First-principles data

amorphous In-Zn oxide (In:Zn = 1:1), In atom (bonded to 6 O; 3.61 Å from the defect) at an O vacancy (charge +2; the missing O was bonded to 1 In and 3 Zn; nearest metals Zn at 2.0 Å, Zn at 2.2 Å, Zn at 2.5 Å, In at 2.6 Å and Zn at 3.4 Å) / DFT-r2SCAN (remark: such values missed their lab check, which had only other elements; a learned potential made the glass) / ¹¹⁵In C_Q: 217 MHz / quadrupole asymmetry parameter η: 0.34
amorphous InGaZnO_x (In/Ga/Zn molar ratio 10/1/1), In atom (bonded to 4 O; 3.68 Å from the defect) at interstitial H (charge -1; as H on metal; nearest metals In at 1.8 Å, In at 1.9 Å, Ga at 3.1 Å, Ga at 3.3 Å and In at 3.3 Å) / DFT-r2SCAN (remark: such values missed their lab check, which had only other elements; a learned potential made the glass; usually not the lowest form at this charge; includes a lasting rearrangement of the glass) / ¹¹⁵In C_Q: 161 MHz / quadrupole asymmetry parameter η: 0.61
amorphous In-Ga-Zn oxide (In:Ga:Zn = 2:1:1), In atom (bonded to 5 O; 2.76 Å from the defect) at interstitial H (charge -1; as a hydroxyl; nearest metals Ga at 2.4 Å, In at 2.7 Å, In at 2.7 Å, In at 2.8 Å and In at 2.8 Å) / LAK on r2SCAN geometries (remark: such values missed their lab check, which had only other elements; a learned potential made the glass; metals trap two of the electrons, and in HSE06 such forms are almost never as stable as charge +1; the sign means little, as η is near 1) / ¹¹⁵In C_Q: 98 MHz
non-crystalline InGaZnO4, In atom (with a share of the trapped electrons; neighbours O at 2.11, 2.27, 2.32, 2.40 and 2.44 Å; nearest metal Ga at 2.65 Å; 2.29 Å from the defect) at an O vacancy holding one H (charge -1; as H on metal; the missing O was bonded to 3 In and 1 Ga; nearest metals Ga at 2.0 Å, Ga at 2.2 Å, In at 2.3 Å, In at 2.3 Å and In at 2.9 Å) / DFT-r2SCAN (remark: such values missed their lab check, which had only other elements; a learned potential made the glass; metals trap two of the electrons, and in HSE06 such forms are almost never as stable as charge +1; includes a lasting rearrangement of the glass) / ¹¹⁵In C_Q: -360 MHz / quadrupole asymmetry parameter η: 0.15